Calculated properties

| Compound | Space group | System | Functional | Remark | Result | lab value |
|---|---|---|---|---|---|---|
| ScRuPdAl | F4̄3m | - | r2SCAN meta-GGA | - | energy of formation -0.85 eV/atom | - |
| lead bismuth oxybromide | P4/mmm | - | r2SCAN+rVV10 | - | energy above competing phases 17 meV/atom | - |
| Li₄CoMn₃O₈ | C2/m | - | r2SCAN+U | - | volume 9.1 Å³/atom | - |
| TlNbO₄ | C2/c | - | r2SCAN meta-GGA | - | density 7.82 g/cm³; energy above competing phases 46 meV/atom; cohesive energy 5.31 eV/atom | - |
| iron antimonate | Pmn2₁ | - | r2SCAN+U | - | volume 11.3 Å³/atom | - |
| delta-lithium aluminate | - | ion: Li, by: vacancy, directions: 1 | r2SCAN (on a learned potential's structures, which DFT didn't relax again where its forces were small, with any size correction from that potential's own relaxations) | - | migration barrier for Li by vacancies 1.07 eV | - |
| Co2VO4 | Imma | - | r2SCAN+U | - | energy of formation -1.80 eV/atom | - |
| BaYAgS₃ | C2/m | - | r2SCAN+rVV10 | - | calculated least direct gap 1.23 eV | - |
| Mn₃MoO₆ | R3 | - | r2SCAN meta-GGA | - | density 5.34 g/cm³; cohesive energy 5.28 eV/atom | - |
| Zr₄Ni₃Be₅ | Pm | spin-unpolarized | r2SCAN meta-GGA | - | density 6.01 g/cm³; cohesive energy 4.97 eV/atom; states at Fermi level 0.55 per eV per atom | - |
| Cs₂LiCo(CN)₆ | Fm3̄m | spin-unpolarized | r2SCAN+rVV10 | - | shear modulus 10 GPa; Young's modulus 26 GPa | - |
| MgAlCrO₄ | P4₁22 | - | r2SCAN+U | - | volume 9.9 Å³/atom | - |
| NaIO4 | P21/c | - | r2SCAN meta-GGA | - | energy of formation -0.68 eV/atom | NaIO4 (I41/a): formation enthalpy = -429 kJ/mol, or -0.741 eV/atom (298 K) |
| Ba2NdZn6 | Imma | - | r2SCAN meta-GGA | 4f moments left out | net moment 0.00 μB/atom | - |
| CoNi₃Be₄ | P4/mmm | - | GGA-PBE | - | density 6.38 g/cm³; cohesive energy 4.73 eV/atom; states at Fermi level 0.23 per eV per atom | - |
| OsCl5 | C2/m | - | r2SCAN meta-GGA | - | largest atomic moment 1.45 μB; magnetisation 0.00 T; lead of parallel spins over the best other order -30 meV per magnetic atom | - |